Calculated properties

hybrid DFT (HSE06) predicts that C interstitial defect in the vicinity of the nitrided SiO2/4H-SiC{0001} polar-face interface (1.2 Å into the amorphous SiO2 from interface 1, the Si face, (0001), of 4H-SiC against nitrided SiO2, bonded to 1 C + 1 H at charge +2, bonded to 1 C + 1 H + 2 Si at charge -2) (remark: one site in one model; the defect moves or rebonds away from this site; this method missed its lab check) has an isotropic C-13 hyperfine coupling of the atom with the most spin at charge state +1 of 241.4 MHz. hybrid DFT (HSE06) predicts that near-interfacial Si-site C in the Al2O3/4H-SiC(0001) system (C-coordinated site (CN = 4) in 4H-SiC, d = 0.6 Å from interface 2, (000-1) C face in contact with Al2O3) (remark: one site in one model; this method missed its lab check) has an isotropic C-13 hyperfine coupling of the atom with the most spin at charge state +1 of 204.2 MHz.